First-principles data

When EuCd [Pm-3m] is calculated with r2SCAN+U, the mean spins with what they induce (Eu) is 7.33 μB.
We ran DFT-r2SCAN on LaCu2Ga2 [P4/nmm] and found that its width of hyperbolic range is 0.00 eV and its mean interband ε2 from 800 to 2500 nm is 34.
When Pt₄Fe [I4/m, tetragonal] is calculated with DFT-r2SCAN, the volume is 14.8 Å³ per atom.
We ran DFT-r2SCAN on V₂CdO₆ [C2/m, monoclinic] and found that its electron mass (at 3° from c) is 3.1 m_e, its electron mass (along b) is 3.5 m_e and its electron mass (at 3° from the normal to the bc plane) is 24 m_e.